We ran DFT (r2SCAN) on elpasolite K₂NaInF₆ and found that its shear modulus is 25.6 GPa and its Young's modulus is 65 GPa.
We ran an optimally tuned hybrid with spin-orbit coupling on CsAuCl₄ (cesium gold chloride) in C2/c and found that its computed band gap is 4.5 eV.
When CuHgO₂ (copper mercury oxide) in P2₁/c is calculated with r²SCAN+rVV10, the formation energy is -0.6 eV per atom.
We ran DFT (r2SCAN) on LiAlH₂ (lithium aluminum hydride) in C2/c and found that its computed band gap is 0.9 eV.
When ZnGe₂I₆ in Pm is calculated with r²SCAN+D4, the volume is 37 Å³ per atom.
When La₂PtSi₃ (lanthanum platinum silicide) in P6/mmm is calculated with DFT (r2SCAN), the phonon-limited resistivity at 300 K along the best direction in r2SCAN is 74.89 μΩ cm, the ratio of the highest to the lowest resistivity by direction in r2SCAN is 1.02, the phonon-limited resistivity at 77 K by Ziman's formula in r2SCAN is 12.38 μΩ cm, the rise of the phonon-limited resistivity with temperature at 300 K in r2SCAN is 0.362 % per K, the Drude lifetime of the electrons at 300 K in r2SCAN is 7.3 fs and the plasma energy in r2SCAN is 2.99 eV.
When BeCrF5 in C2 is calculated with r²SCAN+U, the volume is 13 Å³ per atom.
We ran r²SCAN+rVV10 on Cs₃Ag₂Cl₅ (cesium silver chloride) in P4̄m2 and found that its computed band gap is 2.7 eV.
When TiCoAs (titanium cobalt arsenide) in P6̄2m is calculated with DFT (r2SCAN), the magnetic moment is 0.0 μB per atom.
We ran r²SCANh on La₇B₂N₉ in P3 and found that its formation energy is -1.5 eV per atom.
We ran DFT (r2SCAN) on Ni₂CuSi (nickel copper silicide) in Fm3̄m and found that its density is 8.09 g/cm³, its energy above competing phases is 65 meV/atom, its cohesive energy is 4.80 eV/atom and its states at Fermi level is 0.49 per eV per atom.
We ran DFT (r2SCAN) on GdPaPt₂ intermetallic in Amm2 and found that its density is 14.45 g/cm³, its energy above competing phases is -12 meV/atom, its cohesive energy is 6.59 eV/atom and its states at Fermi level is 0.78 per eV per atom.